DFT results

iridium monosilicide (IrSi) (No. 62), no deviation from stoichiometry
functional: PBEsol + transition-state theory with r2SCAN vibrations
remark: the same calculation in r2SCAN missed its lab check on diffusion in compounds; the perfect crystal would probably distort at 0 K; a lower path may exist; the crystal distorts easily, so it may depend on the cell; may not be converged with the cell's size
activation energy for net-transport (not tracer) diffusion of Si along the a axis at 300 °C: 3.63 eV
log10 of the mass-transport (non-tracer) diffusion coefficient of Si along the a axis in cm²/s at 100 °C: -53.3
log10 of the mass-transport (non-tracer) diffusion coefficient of Si along the a axis in cm²/s at 300 °C: -36.1
log10 of the mass-transport (non-tracer) diffusion coefficient of Si along the a axis in cm²/s at 400 °C: -31.4

dipalladium silicide (Pd$_2$Si) (No. 189), 0.2 at% Pd above stoichiometry
functional: r2SCAN + transition-state theory with r2SCAN vibrations
remark: this method missed its lab check on diffusion in compounds; the crystal distorts easily, so it may depend on the cell; a lower path may exist
Arrhenius activation energy of the c-axis mass-transport diffusion coefficient of Si (not the tracer coefficient) at 300 °C: 0.44 eV
V$_a$ of D_Si parallel to the c-axis (net-transport diffusivity, not tracer): 0.46 atomic volumes

pentatungsten trisilicide (W$_5$Si$_3$) (No. 140), 0.2 at% Si above stoichiometry
functional: RPBE + transition-state theory with r2SCAN vibrations
remark: the same calculation in r2SCAN missed its lab check on diffusion in compounds; leaves out a mechanism that could be faster; a lower path may exist
Arrhenius activation energy of the c-axis mass-transport diffusion coefficient of Si (not the tracer coefficient) at 300 °C: 2.22 eV
log10 of the mass-transport (non-tracer) diffusion coefficient of Si along the c axis in cm²/s at 100 °C: -30.9
log10 of the mass-transport (non-tracer) diffusion coefficient of Si along the c axis in cm²/s at 300 °C: -20.4
log10 of the mass-transport (non-tracer) diffusion coefficient of Si along the c axis in cm²/s at 400 °C: -17.5

hafnium monosilicide (HfSi) (No. 62), 0.2 at% Hf above stoichiometry
functional: PBEsol + transition-state theory with r2SCAN vibrations
remark: the same calculation in r2SCAN missed its lab check on diffusion in compounds; a lower path may exist
activation energy for net-transport (not tracer) diffusion of Si along the b axis at 300 °C: 1.18 eV
log₁₀(D$_b$ / cm² s⁻¹) for net Si transport at 100 °C (non-tracer): -19.3
log₁₀(D$_b$ / cm² s⁻¹) for net Si transport at 300 °C (non-tracer): -13.8
log₁₀(D$_b$ / cm² s⁻¹) for net Si transport at 400 °C (non-tracer): -12.2

yttrium monosilicide (YSi) (No. 63), 0.2 at% Y above stoichiometry
functional: r2SCAN + transition-state theory with r2SCAN vibrations
remark: this method missed its lab check on diffusion in compounds; a lower path may exist
Arrhenius activation energy of the c-axis mass-transport diffusion coefficient of Si (not the tracer coefficient) at 300 °C: 1.27 eV
log10 of the mass-transport (non-tracer) diffusion coefficient of Si along the c axis in cm²/s at 100 °C: -19.8
log10 of the mass-transport (non-tracer) diffusion coefficient of Si along the c axis in cm²/s at 300 °C: -13.8
log10 of the mass-transport (non-tracer) diffusion coefficient of Si along the c axis in cm²/s at 400 °C: -12.2
D$_0$,c(Si), net-transport diffusivity, not tracer: 0.002 cm²/s
V$_a$ of D_Si parallel to the c-axis (net-transport diffusivity, not tracer): 0.47 atomic volumes

titanium disilicide (TiSi$_2$) (No. 70), Ti-rich by 0.2 at.%, a < b < c
functional: RPBE + transition-state theory with r2SCAN vibrations
remark: the same calculation in r2SCAN missed its lab check on diffusion in compounds; leaves out a mechanism that could be faster; a lower path may exist
Arrhenius activation energy of the c-axis mass-transport diffusion coefficient of Si (not the tracer coefficient) at 300 °C: 2.23 eV
log10 of the mass-transport (non-tracer) diffusion coefficient of Si along the c axis in cm²/s at 100 °C: -31.7
log10 of the mass-transport (non-tracer) diffusion coefficient of Si along the c axis in cm²/s at 300 °C: -21.2
log10 of the mass-transport (non-tracer) diffusion coefficient of Si along the c axis in cm²/s at 400 °C: -18.3

nickel monosilicide (NiSi) (No. 62), no deviation from stoichiometry
functional: PBEsol + transition-state theory with r2SCAN vibrations
remark: the same calculation in r2SCAN missed its lab check on diffusion in compounds; a lower path may exist
activation energy for net-transport (not tracer) diffusion of Si along the b axis at 300 °C: 2.54 eV
log₁₀(D$_b$ / cm² s⁻¹) for net Si transport at 100 °C (non-tracer): -36.6
log₁₀(D$_b$ / cm² s⁻¹) for net Si transport at 300 °C (non-tracer): -24.6
log₁₀(D$_b$ / cm² s⁻¹) for net Si transport at 400 °C (non-tracer): -21.3

TaSi2 (P6222), 0.2 at.% excess Si
functional: r2SCAN + transition-state theory with r2SCAN vibrations
remark: this method missed its lab check on diffusion in compounds; a lower path may exist
activation energy for net-transport (non-tracer) diffusion of Si in the basal plane at 300 °C: 3.50 eV
log10[D_Si (cm² s⁻¹)] for net mass transport, not tracer diffusion, at 100 °C, ⊥ c: -47.8
log10[D_Si (cm² s⁻¹)] for net mass transport, not tracer diffusion, at 300 °C, ⊥ c: -31.3
log10[D_Si (cm² s⁻¹)] for net mass transport, not tracer diffusion, at 400 °C, ⊥ c: -26.7
in-plane (basal) D$_0$ for net mass transport of Si, non-tracer: 0.3 cm²/s
activation volume for net-transport (non-tracer) diffusion of Si in the basal plane: 1.39 atomic volumes

dihafnium silicide (Hf$_2$Si) (No. 140), 0.2 at% Si above stoichiometry
functional: RPBE + transition-state theory with r2SCAN vibrations
remark: the same calculation in r2SCAN missed its lab check on diffusion in compounds; a lower path may exist
activation energy for net-transport (non-tracer) diffusion of Si in the basal plane at 300 °C: 4.23 eV
log10[D_Si (cm² s⁻¹)] for net mass transport, not tracer diffusion, at 100 °C, ⊥ c: -58.7
log10[D_Si (cm² s⁻¹)] for net mass transport, not tracer diffusion, at 300 °C, ⊥ c: -38.8
log10[D_Si (cm² s⁻¹)] for net mass transport, not tracer diffusion, at 400 °C, ⊥ c: -33.3

calcium monosilicide (CaSi) (No. 63), 0.2 at% Ca above stoichiometry
functional: RPBE + transition-state theory with r2SCAN vibrations
remark: the same calculation in r2SCAN missed its lab check on diffusion in compounds; a lower path may exist
activation energy for net-transport (not tracer) diffusion of Si along the b axis at 300 °C: 2.43 eV
log₁₀(D$_b$ / cm² s⁻¹) for net Si transport at 100 °C (non-tracer): -38.6
log₁₀(D$_b$ / cm² s⁻¹) for net Si transport at 300 °C (non-tracer): -27.1
log₁₀(D$_b$ / cm² s⁻¹) for net Si transport at 400 °C (non-tracer): -23.9

zirconium disilicide (ZrSi$_2$) (No. 63), no deviation from stoichiometry
functional: PBEsol + transition-state theory with r2SCAN vibrations
remark: the same calculation in r2SCAN missed its lab check on diffusion in compounds; a lower path may exist
activation energy for net-transport (not tracer) diffusion of Si along the b axis at 300 °C: 2.89 eV
log₁₀(D$_b$ / cm² s⁻¹) for net Si transport at 100 °C (non-tracer): -39.5
log₁₀(D$_b$ / cm² s⁻¹) for net Si transport at 300 °C (non-tracer): -25.8
log₁₀(D$_b$ / cm² s⁻¹) for net Si transport at 400 °C (non-tracer): -22.1

zirconium monosilicide (ZrSi) (No. 63), no deviation from stoichiometry
functional: r2SCAN + transition-state theory with r2SCAN vibrations
remark: this method missed its lab check on diffusion in compounds; a lower path may exist
activation energy for net-transport (not tracer) diffusion of Si along the b axis at 300 °C: 6.78 eV
log₁₀(D$_b$ / cm² s⁻¹) for net Si transport at 100 °C (non-tracer): -90.4
log₁₀(D$_b$ / cm² s⁻¹) for net Si transport at 300 °C (non-tracer): -58.5
log₁₀(D$_b$ / cm² s⁻¹) for net Si transport at 400 °C (non-tracer): -49.7
Arrhenius prefactor for net Si transport diffusivity (not tracer diffusivity) along b: 10 cm²/s
activation volume ΔV* of the net-transport diffusion coefficient of Si along b (not the tracer coefficient): 2.05 atomic volumes

trinickel silicide (Ni$_3$Si) (No. 221), 0.2 at% Ni above stoichiometry
functional: RPBE + transition-state theory with r2SCAN vibrations
remark: the same calculation in r2SCAN missed its lab check on diffusion in compounds; uses lower magnetic states in which it wasn't relaxed
Arrhenius activation energy of the Si net-transport diffusion coefficient (not the tracer one) at 300 °C: 2.81 eV
base-10 logarithm of the net-transport diffusion coefficient of silicon, as distinct from its tracer value, in cm²/s at 100 °C: -40.6
base-10 logarithm of the net-transport diffusion coefficient of silicon, as distinct from its tracer value, in cm²/s at 300 °C: -27.5
base-10 logarithm of the net-transport diffusion coefficient of silicon, as distinct from its tracer value, in cm²/s at 400 °C: -23.8

lanthanum disilicide (LaSi$_2$) (No. 141), no deviation from stoichiometry
functional: RPBE + transition-state theory with r2SCAN vibrations
remark: the same calculation in r2SCAN missed its lab check on diffusion in compounds; leaves out a mechanism that could be faster; a lower path may exist
activation energy for net-transport (non-tracer) diffusion of Si in the basal plane at 300 °C: 1.14 eV
log10[D_Si (cm² s⁻¹)] for net mass transport, not tracer diffusion, at 100 °C, ⊥ c: -17.4
log10[D_Si (cm² s⁻¹)] for net mass transport, not tracer diffusion, at 300 °C, ⊥ c: -12.0
log10[D_Si (cm² s⁻¹)] for net mass transport, not tracer diffusion, at 400 °C, ⊥ c: -10.6

PdSi (Pnma), 0.2 at.% excess Pd
functional: PBEsol + transition-state theory with r2SCAN vibrations
remark: the same calculation in r2SCAN missed its lab check on diffusion in compounds; a lower path may exist
activation energy for net-transport (not tracer) diffusion of Si along the b axis at 300 °C: 1.00 eV
log₁₀(D$_b$ / cm² s⁻¹) for net Si transport at 100 °C (non-tracer): -17.8
log₁₀(D$_b$ / cm² s⁻¹) for net Si transport at 300 °C (non-tracer): -13.1
log₁₀(D$_b$ / cm² s⁻¹) for net Si transport at 400 °C (non-tracer): -11.8

scandium monosilicide (ScSi) (No. 63), 0.2 at% Sc above stoichiometry
functional: RPBE + transition-state theory with r2SCAN vibrations
remark: the same calculation in r2SCAN missed its lab check on diffusion in compounds; a lower path may exist
Arrhenius activation energy of the c-axis mass-transport diffusion coefficient of Si (not the tracer coefficient) at 300 °C: 0.97 eV
log10 of the mass-transport (non-tracer) diffusion coefficient of Si along the c axis in cm²/s at 100 °C: -16.0
log10 of the mass-transport (non-tracer) diffusion coefficient of Si along the c axis in cm²/s at 300 °C: -11.4
log10 of the mass-transport (non-tracer) diffusion coefficient of Si along the c axis in cm²/s at 400 °C: -10.1

rhodium monosilicide (RhSi) (No. 198), no deviation from stoichiometry
functional: PBEsol + transition-state theory with r2SCAN vibrations
remark: the same calculation in r2SCAN missed its lab check on diffusion in compounds; a lower path may exist
Arrhenius activation energy of the Si net-transport diffusion coefficient (not the tracer one) at 300 °C: 2.13 eV
base-10 logarithm of the net-transport diffusion coefficient of silicon, as distinct from its tracer value, in cm²/s at 100 °C: -29.6
base-10 logarithm of the net-transport diffusion coefficient of silicon, as distinct from its tracer value, in cm²/s at 300 °C: -19.6
base-10 logarithm of the net-transport diffusion coefficient of silicon, as distinct from its tracer value, in cm²/s at 400 °C: -16.8

Rh2Si (Pnma), 0.2 at.% excess Rh
functional: PBEsol + transition-state theory with r2SCAN vibrations
remark: the same calculation in r2SCAN missed its lab check on diffusion in compounds; a lower path may exist
activation energy for net-transport (not tracer) diffusion of Si along the b axis at 300 °C: 3.20 eV
log₁₀(D$_b$ / cm² s⁻¹) for net Si transport at 100 °C (non-tracer): -47.5
log₁₀(D$_b$ / cm² s⁻¹) for net Si transport at 300 °C (non-tracer): -32.6
log₁₀(D$_b$ / cm² s⁻¹) for net Si transport at 400 °C (non-tracer): -28.4

hafnium disilicide (HfSi$_2$) (No. 63), no deviation from stoichiometry
functional: RPBE + transition-state theory with r2SCAN vibrations
remark: the same calculation in r2SCAN missed its lab check on diffusion in compounds; a lower path may exist
activation energy for net-transport (not tracer) diffusion of Si along the b axis at 300 °C: 2.21 eV
log₁₀(D$_b$ / cm² s⁻¹) for net Si transport at 100 °C (non-tracer): -31.0
log₁₀(D$_b$ / cm² s⁻¹) for net Si transport at 300 °C (non-tracer): -20.6
log₁₀(D$_b$ / cm² s⁻¹) for net Si transport at 400 °C (non-tracer): -17.7

diplatinum silicide (Pt$_2$Si) (No. 139), 0.2 at% Si above stoichiometry
functional: PBEsol + transition-state theory with r2SCAN vibrations
remark: the same calculation in r2SCAN missed its lab check on diffusion in compounds; a lower path may exist
Arrhenius activation energy of the c-axis mass-transport diffusion coefficient of Si (not the tracer coefficient) at 300 °C: 1.17 eV
log10 of the mass-transport (non-tracer) diffusion coefficient of Si along the c axis in cm²/s at 100 °C: -21.6
log10 of the mass-transport (non-tracer) diffusion coefficient of Si along the c axis in cm²/s at 300 °C: -16.1
log10 of the mass-transport (non-tracer) diffusion coefficient of Si along the c axis in cm²/s at 400 °C: -14.6

TiSi (Pnma), 0.2 at.% excess Ti
functional: RPBE + transition-state theory with r2SCAN vibrations
remark: the same calculation in r2SCAN missed its lab check on diffusion in compounds; leaves out a mechanism that could be faster; a lower path may exist
Arrhenius activation energy of the c-axis mass-transport diffusion coefficient of Si (not the tracer coefficient) at 300 °C: 2.74 eV
log10 of the mass-transport (non-tracer) diffusion coefficient of Si along the c axis in cm²/s at 100 °C: -40.2
log10 of the mass-transport (non-tracer) diffusion coefficient of Si along the c axis in cm²/s at 300 °C: -27.3
log10 of the mass-transport (non-tracer) diffusion coefficient of Si along the c axis in cm²/s at 400 °C: -23.7

CoSi2 (Fm-3m), stoichiometric crystal
functional: PBEsol + transition-state theory with r2SCAN vibrations
remark: the same calculation in r2SCAN missed its lab check on diffusion in compounds; a lower path may exist
Arrhenius activation energy of the Si net-transport diffusion coefficient (not the tracer one) at 300 °C: 3.42 eV

Ru$_2$Si (No. 62), no deviation from stoichiometry
functional: r2SCAN + transition-state theory with r2SCAN vibrations
remark: this method missed its lab check on diffusion in compounds; a lower path may exist
activation energy for net-transport (not tracer) diffusion of Si along the b axis at 300 °C: 3.58 eV
log₁₀(D$_b$ / cm² s⁻¹) for net Si transport at 100 °C (non-tracer): -49.4
log₁₀(D$_b$ / cm² s⁻¹) for net Si transport at 300 °C (non-tracer): -32.7
log₁₀(D$_b$ / cm² s⁻¹) for net Si transport at 400 °C (non-tracer): -28.0
Arrhenius prefactor for net Si transport diffusivity (not tracer diffusivity) along b: 0.07 cm²/s
activation volume ΔV* of the net-transport diffusion coefficient of Si along b (not the tracer coefficient): 0.93 atomic volumes

Ta2Si (I4/mcm), 0.2 at.% excess Si
functional: r2SCAN + transition-state theory with r2SCAN vibrations
remark: this method missed its lab check on diffusion in compounds; a lower path may exist
activation energy for net-transport (non-tracer) diffusion of Si in the basal plane at 300 °C: 4.86 eV
log10[D_Si (cm² s⁻¹)] for net mass transport, not tracer diffusion, at 100 °C, ⊥ c: -71.0
log10[D_Si (cm² s⁻¹)] for net mass transport, not tracer diffusion, at 300 °C, ⊥ c: -48.1
log10[D_Si (cm² s⁻¹)] for net mass transport, not tracer diffusion, at 400 °C, ⊥ c: -41.8
in-plane (basal) D$_0$ for net mass transport of Si, non-tracer: 4e-06 cm²/s
activation volume for net-transport (non-tracer) diffusion of Si in the basal plane: 1.23 atomic volumes